DFT results

LC-ωPBE-D3(BJ)/SMD//B3LYP-D4 gives aqueous-phase Si–O bond scission by H2O, assisted by H₃PO₄, in the Si(OH)₃–OB(OH)₂ cluster model of borosilicate glass (with 3 extra explicit water molecules and 1 M etchant, via an associative route other than the lowest route identified) (remark: this method missed its lab check) a Gibbs free energy of activation ΔG‡ at 25 °C for the greatest climb from the reactants or any previously reached minimum of 76.2 kJ/mol.
ωB97M-V/C-PCM//B3LYP-D4 gives Si nitride Si-N bond cleavage by H₂F₃⁻ (Si(NH₂)₃-NHSiH₃ cluster, aqueous phase) (with 3 extra explicit water molecules and 1 M etchant, via an associative route other than the lowest route identified) (remark: this method missed its lab check; ωB97M-V's Si-N barriers are far below those from measured etch rates) a Gibbs free energy of activation ΔG‡ at 25 °C for the greatest climb from the reactants or any previously reached minimum of 49.5 kJ/mol.
r2SCAN-D4/SMD//B3LYP-D4 gives OH⁻ attack on cluster-modeled low-k organosilicate (SiF₃-CH₃) in water with Si-C bond rupture (no further explicit waters, etchant at 1 mol/L, associative path) (remark: this method missed its lab check; with so few waters the separated reactants lie too high, so the etchant seems too reactive) a Gibbs free energy of activation ΔG‡ at 25 °C for the greatest climb from the reactants or any previously reached minimum of 136.3 kJ/mol and a log10 of the Eyring rate constant per bond (s⁻¹) at 25 °C and 1 M etchant of -11.1.
LC-ωPBE-D3(BJ)/SMD//B3LYP-D4 gives the aqueous cleavage of the Si-O bond of Si(OSiH3)3-OSiH3 (a cluster model of SiO2) by water (helped by H3PO4) (3 further explicit waters, etchant at 1 mol/L, direct path with no adduct) (remark: this method missed its lab check) a Gibbs free energy of activation ΔG‡ at 25 °C for the greatest climb from the reactants or any previously reached minimum of 87.7 kJ/mol and a log10 of the Eyring rate constant per bond (s⁻¹) at 25 °C and 1 M etchant of -2.6.
PBE0-D3(BJ)/SMD//B3LYP-D4 gives the aqueous cleavage of the Si-N bond of Si(NHSiH3)3-NH2 (a cluster model of silicon nitride) by water (helped by NH4⁺) (3 additional explicit water molecules, 1 M etchant, associative mechanism) (remark: this method missed its lab check; the vibrations don't confirm a saddle; ωB97M-V's Si-N barriers are far below those from measured etch rates) a Gibbs free energy of activation ΔG‡ at 25 °C for the greatest climb from the reactants or any previously reached minimum of 57.2 kJ/mol and a log10 of the Eyring rate constant per bond (s⁻¹) at 25 °C and 1 M etchant of 2.8.
ωB97M-V/SMD//B3LYP-D4 predicts that Si-O bond breaking by HF(aq) plus H₃O⁺(aq) in SiO₂ modeled as a Si(OH)₃-OSiH₃ cluster (with 3 extra water molecules treated explicitly, 1 mol L⁻¹ preassembled etchant, via an associative pathway) (remark: this method missed its lab check) has a Gibbs free energy of activation ΔG‡ at 25 °C for the greatest climb from the reactants or any previously reached minimum of 62.5 kJ/mol and a per-bond log10 TST rate (rate in s⁻¹) for 1 M preassociated etchant at T = 25 °C of 1.8.
ωB97M-V/SMD//B3LYP-D4 predicts that the aqueous cleavage of the Si-O bond of Si(OH)2-O in the ring Si(OH)2O(SiH2O)4 (a cluster model of SiO2) by HF with H3O⁺ (associative alternative to the most favorable pathway found, 1 M etchant as a preformed complex, 3 added explicit waters) (remark: this method missed its lab check) has a Gibbs free energy of activation ΔG‡ at 25 °C for the greatest climb from the reactants or any previously reached minimum of 63.5 kJ/mol.
ωB97M-V/C-PCM//B3LYP-D4 predicts that H₂SO₄ attack on a Si(OSiH₃)(OH)₂-OSiH₃ cluster representing SiO₂ with Si–O bond rupture in aqueous medium (associative alternative to the most favorable pathway found, 1 M etchant as a preformed complex, 3 added explicit waters) (remark: this method missed its lab check) has a Gibbs free energy of activation ΔG‡ at 25 °C for the greatest climb from the reactants or any previously reached minimum of 97.7 kJ/mol.
ωB97M-V/SMD//B3LYP-D4 predicts that the aqueous cleavage of the Si-O bond of Si(OH)-O at a corner of the cube Si8O12, whose other corners bear H (a cluster model of SiO2) by F⁻ (3 additional explicit water molecules, 1 M etchant, associative mechanism) (remark: this method missed its lab check; B3LYP-D4 and ωB97M-V disagree, so the saddle may be misplaced) has a Gibbs free energy of activation ΔG‡ at 25 °C for the greatest climb from the reactants or any previously reached minimum of 122.1 kJ/mol, a log10 of the Eyring rate constant per bond (s⁻¹) at 25 °C and 1 M etchant of -8.6 and a log_10 of the per-bond second-order Eyring rate constant (M⁻¹ s⁻¹) at 25 °C in the dilute limit of -6.7.
ωB97M-V/C-PCM//B3LYP-D4 predicts that the aqueous cleavage of the B-O bond of [B(OH)F2-OSiH3]⁻ (a cluster model of borosilicate glass) by acid hydrolysis with H3O⁺ (plus 3 explicit H2O, etchant conc. 1 M, proceeding directly with no adduct on a path other than the lowest found) (remark: this method missed its lab check) has a Gibbs free energy of activation ΔG‡ at 25 °C for the greatest climb from the reactants or any previously reached minimum of 59.6 kJ/mol.
ωB97M-V/SMD//B3LYP-D4 gives HCl attack on a MoO₂(OH)-OMoO₂OH cluster representing MoO₃ with Mo–O bond rupture in aqueous medium (3 more explicit waters, c(etchant) = 1 mol/L, etchant preassembled, direct reaction with no adduct, alternative to the lowest route found) (remark: this method missed its lab check; the metal has fewer neighbors than in many solids, so may react far more easily than its film; the metal may hold too few waters; ωB97M-V's barriers on metals are below measured ones; forms with a further bridge, which can be much lower, were left out) a Gibbs free energy of activation ΔG‡ at 25 °C for the greatest climb from the reactants or any previously reached minimum of 104.1 kJ/mol.
DLPNO-CCSD(T)/CBS//B3LYP-D4 plus ωB97M-V/SMD solvation predicts that Si–N bond rupture upon HCl attack on the silicon nitride model compound SiF₃-NHSiH₃ in aqueous media (associative alternative to the most favorable pathway found, 1 M etchant as a preformed complex, 3 added explicit waters) (remark: this method missed its lab check; ωB97M-V's Si-N barriers are far below those from measured etch rates) has a Gibbs free energy of activation ΔG‡ at 25 °C for the greatest climb from the reactants or any previously reached minimum of 65.4 kJ/mol.
LC-ωPBE-D3(BJ)/SMD//B3LYP-D4 predicts that Si-Si bond cleavage by aqueous HF₂⁻ at SiH₂-SiH₂ in the SiH₂(SiH₂)₃ ring cluster model of amorphous silicon (3 additional explicit water molecules, 1 M etchant, associative mechanism) (remark: this method missed its lab check) has a Gibbs free energy of activation ΔG‡ at 25 °C for the greatest climb from the reactants or any previously reached minimum of 71.8 kJ/mol and a log10 of the Eyring rate constant per bond (s⁻¹) at 25 °C and 1 M etchant of 0.2.
PBE0-D3(BJ)/SMD//B3LYP-D4 gives aqueous Ge-O scission with H₂O₂ as the etching species (no O-O cleavage, GeCl(OH)₂-OGeH₃ cluster for GeO₂) (3 additional explicit water molecules, 1 M etchant, associative mechanism) (remark: this method missed its lab check) a Gibbs free energy of activation ΔG‡ at 25 °C for the greatest climb from the reactants or any previously reached minimum of 51.8 kJ/mol and a log10 of the Eyring rate constant per bond (s⁻¹) at 25 °C and 1 M etchant of 3.7.
DLPNO-CCSD(T)/CBS//B3LYP-D4 plus ωB97M-V/SMD solvation gives the H₃O⁺-promoted hydrolysis of the Si–N bond of the Si3N4 model cluster Si(NHSiH₃)₂(NH₂)-NH₂ in water (3 additional explicit water molecules, 1 M etchant, associative mechanism) (remark: this method missed its lab check; the vibrations don't confirm a saddle; ωB97M-V's Si-N barriers are far below those from measured etch rates) a Gibbs free energy of activation ΔG‡ at 25 °C for the greatest climb from the reactants or any previously reached minimum of 23.6 kJ/mol and a log10 of the Eyring rate constant per bond (s⁻¹) at 25 °C and 1 M etchant of 8.7.
PBE0-D3(BJ)/SMD//B3LYP-D4 predicts that Ge-Ge bond breaking by HF in aqueous germanium etching (cluster model GeH₂(GeH₃)-GeH₃) (1 M etchant, +3 explicit H2O, direct reaction, no adduct formed) (remark: this method missed its lab check; ωB97M-V's barriers for Ge and SiGe are far above those from measured etch rates) has a Gibbs free energy of activation ΔG‡ at 25 °C for the greatest climb from the reactants or any previously reached minimum of 163.4 kJ/mol and a log10 of the Eyring rate constant per bond (s⁻¹) at 25 °C and 1 M etchant of -15.8.
LC-ωPBE-D3(BJ)/SMD//B3LYP-D4 predicts that the aqueous cleavage of the Ga-N bond of GaCl2(H2O)-NH2 (a cluster model of GaN) by H3PO4 (3 further explicit waters, etchant at 1 mol/L, a path on which the metal first binds the new group) (remark: this method missed its lab check; the metal has fewer neighbors than in many solids, so may react far more easily than its film; the metal may hold too few waters; ωB97M-V's barriers on metals are below measured ones) has a Gibbs free energy of activation ΔG‡ at 25 °C for the greatest climb from the reactants or any previously reached minimum of 64.1 kJ/mol and a log10 of the Eyring rate constant per bond (s⁻¹) at 25 °C and 1 M etchant of 1.6.
LC-ωPBE-D3(BJ)/SMD//B3LYP-D4 predicts that P-O acid hydrolysis in PO(OH)₂-OSi(OH)₃ (cluster model of PSG, etchant: H₃O⁺, solvent: water) (3 additional explicit water molecules, 1 M etchant, associative mechanism) (remark: this method missed its lab check; probably too high, as the hydronium must stay beside the bond) has a Gibbs free energy of activation ΔG‡ at 25 °C for the greatest climb from the reactants or any previously reached minimum of 124.4 kJ/mol and a log10 of the Eyring rate constant per bond (s⁻¹) at 25 °C and 1 M etchant of -9.0.
PBE0-D3(BJ)/SMD//B3LYP-D4 predicts that the aqueous cleavage of the Ge-Si bond of Ge(OSiH3)(SiH3)2-SiH3 (a cluster model of SiGe under its native oxide) by water (3 further explicit waters, in pure water, direct path with no adduct) (remark: this method missed its lab check; ωB97M-V's barriers for Ge and SiGe are far above those from measured etch rates) has a Gibbs free energy of activation ΔG‡ at 25 °C for the greatest climb from the reactants or any previously reached minimum of 160.6 kJ/mol and a log10 of the per-bond transition state theory rate in s⁻¹ at 25 °C in pure H2O of -15.3.
r2SCAN-D4/SMD//B3LYP-D4 predicts that Si nitride Si-N bond cleavage by H₂PO₄⁻ (Si(NHSiH₃)₂(OH)-NHSiH₃ cluster, aqueous phase) (3 additional explicit water molecules, 1 M etchant, associative mechanism) (remark: this method missed its lab check; ωB97M-V's Si-N barriers are far below those from measured etch rates) has a Gibbs free energy of activation ΔG‡ at 25 °C for the greatest climb from the reactants or any previously reached minimum of 45.9 kJ/mol and a log10 of the Eyring rate constant per bond (s⁻¹) at 25 °C and 1 M etchant of 4.8.
PBE0-D3(BJ)/SMD//B3LYP-D4 gives the rupture of the Si–N linkage of SiF₃–N(SiH₃)₂ (a molecular model of silicon nitride) on reaction with the F⁻ ion in water (3 additional explicit water molecules, 1 M etchant, associative mechanism) (remark: this method missed its lab check; ωB97M-V's Si-N barriers are far below those from measured etch rates) a Gibbs free energy of activation ΔG‡ at 25 °C for the greatest climb from the reactants or any previously reached minimum of 55.0 kJ/mol and a log10 of the Eyring rate constant per bond (s⁻¹) at 25 °C and 1 M etchant of 3.2.
ωB97M-V/SMD//B3LYP-D4 gives aqueous Ge-O scission with HCl as the etching species (GeF₃-OSiH₃ cluster for SiGe oxide) (associative alternative to the most favorable pathway found, 1 M etchant as a preformed complex, 3 added explicit waters) (remark: this method missed its lab check; rough, as a constrained structure stands in for a saddle) a Gibbs free energy of activation ΔG‡ at 25 °C for the greatest climb from the reactants or any previously reached minimum of 38.5 kJ/mol.
r2SCAN-D4/SMD//B3LYP-D4 predicts that aqueous Si-O scission with H₂O₂ as the etching species (no O-O cleavage, Si(OH)₃-OSiH₃ cluster for SiO₂) (with 3 extra explicit water molecules and 1 M etchant, via an associative route other than the lowest route identified) (remark: this method missed its lab check) has a Gibbs free energy of activation ΔG‡ at 25 °C for the greatest climb from the reactants or any previously reached minimum of 84.9 kJ/mol.
ωB97M-V/SMD//B3LYP-D4 predicts that Si–O bond cleavage in Si(OH)₂F-OSi(OH)₃ (a cluster model of SiO₂) by OH⁻ in aqueous solution (with 2 extra explicit water molecules and 1 M etchant, via an associative route other than the lowest route identified) (remark: this method missed its lab check) has a Gibbs free energy of activation ΔG‡ at 25 °C for the greatest climb from the reactants or any previously reached minimum of 42.1 kJ/mol.
LC-ωPBE-D3(BJ)/SMD//B3LYP-D4 gives acid hydrolysis of the Si–F bond in Si(OH)₂F-F by aqueous H₃O⁺ (with 3 extra explicit water molecules and 1 M etchant, via an associative route other than the lowest route identified) (remark: this method missed its lab check; probably too high, as the hydronium must stay beside the bond) a Gibbs free energy of activation ΔG‡ at 25 °C for the greatest climb from the reactants or any previously reached minimum of 90.8 kJ/mol.
ωB97M-V/SMD//B3LYP-D4 gives the reaction of the TiO₂ model cluster Ti(OH)₃-OTi(OH)₃ with two molecules of HF in water that breaks the Ti–O bond (microsolvated by 3 additional H2O, c(preassociated etchant) = 1 mol/L, entering ligand first adds to the metal center) (remark: this method missed its lab check; the metal has fewer neighbors than in many solids, so may react far more easily than its film; the metal may hold too few waters; ωB97M-V's barriers on metals are below measured ones; forms with a further bridge, which can be much lower, were left out) a Gibbs free energy of activation ΔG‡ at 25 °C for the greatest climb from the reactants or any previously reached minimum of 37.0 kJ/mol and a per-bond log10 TST rate (rate in s⁻¹) for 1 M preassociated etchant at T = 25 °C of 6.3.
r2SCAN-D4/SMD//B3LYP-D4 gives the aqueous cleavage of the Ti-N bond of Ti(OH)3-NHTi(OH)3 (a cluster model of the oxidised surface of a nitride of Ti) by HBr (3 further explicit waters, etchant at 1 mol/L, its parts already together, a path on which the metal first binds the new group) (remark: this method missed its lab check; the metal has fewer neighbors than in many solids, so may react far more easily than its film; the metal may hold too few waters; ωB97M-V's barriers on metals are below measured ones; forms with a further bridge, which can be much lower, were left out) a Gibbs free energy of activation ΔG‡ at 25 °C for the greatest climb from the reactants or any previously reached minimum of 38.1 kJ/mol and a per-bond log10 TST rate (rate in s⁻¹) for 1 M preassociated etchant at T = 25 °C of 6.1.
ωB97M-V/SMD//B3LYP-D4 gives F⁻-assisted Ge–Si bond oxidation by H₂O₂ in water for the GeH₂(SiH₃)-SiH₃ cluster model of SiGe (3 further explicit waters, etchant at 1 mol/L, its parts already together, an alternative to the lowest path found, multistep oxidation) (remark: this method missed its lab check; ωB97M-V's barriers for Ge and SiGe are far above those from measured etch rates) a Gibbs free energy of activation ΔG‡ at 25 °C for the greatest climb from the reactants or any previously reached minimum of 101.8 kJ/mol.
LC-ωPBE-D3(BJ)/SMD//B3LYP-D4 predicts that the aqueous cleavage of the Si-O bond of Si(CH3)-O at a corner of the cage Si4O6, whose other corners bear H (a cluster model of a low-k organosilicate) by HF (3 additional explicit water molecules, 1 M etchant, associative mechanism) (remark: this method missed its lab check) has a Gibbs free energy of activation ΔG‡ at 25 °C for the greatest climb from the reactants or any previously reached minimum of 61.0 kJ/mol and a log10 of the Eyring rate constant per bond (s⁻¹) at 25 °C and 1 M etchant of 2.1.
ωB97M-V/C-PCM//B3LYP-D4 predicts that the aqueous cleavage of the Si-C bond of Si(OH)3-CH2SiH3 (a cluster model of SiC or SiCO) by HF (1 further explicit water, etchant at 1 mol/L, an alternative to the lowest path found, direct path with no adduct) (remark: this method missed its lab check) has a Gibbs free energy of activation ΔG‡ at 25 °C for the greatest climb from the reactants or any previously reached minimum of 180.9 kJ/mol.
LC-ωPBE-D3(BJ)/SMD//B3LYP-D4 predicts that the aqueous cleavage of the Si-O bond of Si(OH)3-OHf(OH)3 (a cluster model of a silicate of Hf) by water (3 further explicit waters, in pure water, associative path) (remark: this method missed its lab check; the metal has fewer neighbors than in many solids, so may react far more easily than its film; the metal may hold too few waters; forms with a further bridge, which can be much lower, were left out) has a Gibbs free energy of activation ΔG‡ at 25 °C for the greatest climb from the reactants or any previously reached minimum of 72.1 kJ/mol and a log10 of the per-bond transition state theory rate in s⁻¹ at 25 °C in pure H2O of 0.2.
PBE0-D3(BJ)/SMD//B3LYP-D4 gives the reaction Si(SiH₃)₂(OH)-SiH₃ + H2O (Si-Si cleavage, aqueous, Si cluster model) (alt. to lowest path found, associative mechanism, pure H₂O, 4 additional explicit H₂O) (remark: this method missed its lab check) a Gibbs free energy of activation ΔG‡ at 25 °C for the greatest climb from the reactants or any previously reached minimum of 103.5 kJ/mol.